SiF2 on Si(100)-(2×1) with each dimer atom capped by a single Cl (coverage 0.85 per nm², reacted: SiF2Cl (with Cl from the surface, on Si)) was studied in RPBE-D3//r2SCAN+rVV10 (remark: not checked against measurements; other products may be lower), where its reactive adsorption energy from the gas (negative if exothermic) equals -1.41 eV.
Within r2SCAN+rVV10, perovskite SrTiO3 ((111) film at -1% biaxial strain, space group C2/c, pseudocubic axes a ≤ b ≤ c) (remark: not checked against measurements; functionals disagree on whether it's polar; the soft mode is very sensitive to the pseudopotentials; its symmetry isn't settled; omits the quantum motion that keeps real SrTiO3 non-polar) is found to have an ionic polarization from formal charges of 0.0 μC/cm².
An O atom (bonded to 2 In and 1 Ga; to 2 In and 2 Ga without the defect; 3.73 Å from the defect) at an O vacancy holding two H (charge +2; as one H on metal and a hydroxyl; the missing O was bonded to 2 In, 1 Ga and 1 Zn; nearest metals In at 2.0 Å, Zn at 2.1 Å, Ga at 2.3 Å, In at 2.8 Å and Zn at 3.2 Å) in amorphous InGaZnO4 was studied in LAK on r2SCAN geometries (remark: such values missed their lab check; a learned potential made the glass), where its quadrupole coupling C_Q of ¹⁷O equals 2.87 MHz.
e + SnO(OH)2 → O + Sn(OH)2+ + 2e (dissociative ionization, gas phase) was studied in B2GP-PLYP-D3(BJ)//ωB97X-D3(BJ) (remark: not checked against measurements), where its thermochemical threshold energy at 0 K equals 11.87 eV.
AlEt3 adsorbed on α-quartz SiO2(0001) with 9.7 geminal silanols per nm² (molecular adsorption, coverage 0.70 nm⁻²) was studied in r2SCAN+rVV10, where its shortest bond from adsorbate Al to surface O equals 1.98 Å and its largest change in Al-C bond length on adsorption equals 0.039 Å.
Within r2SCAN+rVV10, ZrO2:Ga,Nb (6.25 and 6.25 cat%, respectively) in the monoclinic P21/c phase (stress-free, Zr28Ga2Nb2O64 SQS supercell, one configuration) (remark: not checked against measurements) is found to have a Hill bulk modulus of 177 GPa and a Hill shear modulus of 83 GPa.
Na on In's site in zinc-blende InP (space group F-43m) (charge -2) was studied in PBEsol (remark: its small supercell probably lowers the symmetry), where its distance from Na to P (the 4 nearest P) equals 2.62 Å and its stretching force constant between Na and P (the 4 nearest P) equals 3.4 eV/Å².
the gas-phase reaction Fe(dmamp)3 → Fe(dmamp)2 + dmamp (dmamp: 1-dimethylamino-2-methyl-2-propoxo) was studied in ωB97M-V//PBE0-D3(BJ) (remark: not checked against measurements; a ground state's spin is unsure), where its bond dissociation enthalpy at 298 K equals 256.0 kJ/mol, its Gibbs energy of reaction at 298 K and 1 bar equals 188 kJ/mol, its Gibbs energy of reaction at 500 K and 1 bar equals 140 kJ/mol and its Gibbs energy of reaction at 700 K and 1 bar equals 92 kJ/mol.
Within PBE0-D3(BJ)//ωB97X-D3(BJ), e + WF2Cl2 → F + WFCl2+ + 2e (dissociative ionization, gas phase) (remark: not checked against measurements; a ground state's spin is unsure) is found to have a thermochemical threshold energy at 0 K of 13.20 eV.
MoO2Cl2 adsorbed on bare NiSi(010), in the setting Pnma, whose b is the shortest axis (coverage 0.89 per nm², intact) was studied in vdW-DF2 (remark: not checked against measurements; may include a relaxation of the slab itself; the thin slab distorts; the surface is metastable, as it has a lower form), where its adsorption energy (negative if bound) equals -1.83 eV.
Within r2SCAN ΔSCF on r2SCAN+rVV10 geometries, a C atom (in C3H9Si; bonded to 3 H and Si; one of 3 alike) of the adsorbed product of the step SiMe3(NMe2) → SiMe3* + NMe2* on clean (110)-oriented GaAs surface (at a coverage of 0.74/nm²) (remark: its lab check passed, but had no case like this; the product may have lower forms) is found to have a core-level C 1s binding energy (from the vacuum level of the adsorbate-free surface, calibrated to one measured line) of 288.98 eV.
Within ωB97X-D3(BJ), gaseous InF3(NCMe)⁺ (doublet, cation of: (acetonitrile)trifluoroindium) is found to have a highest Hirshfeld spin population on one F atom of 0.51 and a Hirshfeld spin population on the acetonitrile ligand of 0.00.